Calculated properties

1. AlP (F-43m) at 6.25% C occupancy of the Al site (1.5×10²¹ C atoms per cm³), without spin-orbit coupling, periodic arrangement of neutral dopant atoms, undoped bulk r2SCAN cell dimensions: TASK on r²SCAN geometries (remark: not checked against measurements) CB group velocity divided by that of the pristine host, corrected for supercell folding and taken at the level one electron per impurity atom would reach 0.80, spectral weight retained by the unfolded CB at the energy that one electron per dopant would fill it to 64 %, C contribution to the conduction band at the energy reached by filling it with one electron per dopant 15 %, projection of the pristine host conduction band onto the atom the dopant replaces, at the Fermi energy assuming one electron per dopant 3.4 %